r2SCAN-D4/SMD//B3LYP-D4 run on Ti(OH)3-NHTi(OH)3 + H2SO4 reaction in water (Ti–N cleavage, cluster model of an oxidized Ti nitride surface), reactants plus 3 explicit H2O, preformed etchant complex conc. 1 M, incoming group attaches to the metal first (remark: this method missed its lab check; rough, as its top isn't a saddle; the metal has fewer neighbors than in many solids, so may react far more easily than its film; the metal may hold too few waters; ωB97M-V's barriers on metals are below measured ones; forms with a further bridge, which can be much lower, were left out) finished: effective activation Gibbs energy at 25 °C (maximum rise above the lowest preceding minimum, reactants included) = 39.0 kJ mol⁻¹, log10 of the reaction rate per bond in 1/s from the Eyring equation at 25 °C with the preassociated etchant complex at 1 M = 6.0
r2SCAN on r2SCAN+rVV10 geometries run on freestanding (100)-oriented tetragonal HfO2 (P42/nmc) thin film with a thickness of 8 cation layers, reference cell for hkl: 3.6 × 3.6 × 5.2 Å, adsorbate loading per face: 3 HF per 37 Å² (remark: not checked against measurements; it may have no barrier to the lower form; rough, as the bare film leaves this phase; only metastable) finished: adsorption energy per HF relative to the bare film (negative if favorable) = -1.678 eV